compound & case & theory & remark & NQCC C_Q for ¹⁷O [MHz] & electric-field-gradient (EFG) asymmetry η \\
\hline
amorphous indium gallium zinc oxide with an atomic ratio of In:Ga:Zn = 1:3:2 & O atom (neighbours Ga at 1.83 Å (which has 3 O), Zn at 1.89 Å (4 O), Zn at 2.08 Å (4 O); 2.8 Å from the defect) at an O vacancy holding two H (charge 0; as two H on metals; the missing O was bonded to 2 Ga and 1 Zn; nearest metals Ga at 1.7 Å, Zn at 2.0 Å, Ga at 2.0 Å, Ga at 3.1 Å and In at 3.4 Å) & LAK on r2SCAN geometries & such values missed their lab check; a learned potential made the glass & 3.32 & 0.43 \\